{"compound": "low-density non-crystalline InGaZnO4 (mass density 5.24 g/cm³)", "system": "O atom (bonded to 1 In, 1 Ga and 1 Zn; 3.60 Å from the defect) at interstitial H (charge +1; as a hydroxyl; nearest metals Zn at 2.4 Å, In at 2.6 Å, In at 2.9 Å, In at 3.1 Å and Ga at 3.2 Å)", "method": "r²SCAN", "remark": "not checked against measurements; a learned potential made the glass; without the cell's charged background, about 0.2 eV higher per unit of positive charge; with the core hole its sign may differ", "O 1s binding energy shift in the initial-state approximation, relative to the O mean in the pristine film [eV]": 0.33, "initial-state ΔBE(O 1s) vs. the same atom without the defect [eV]": 0.20}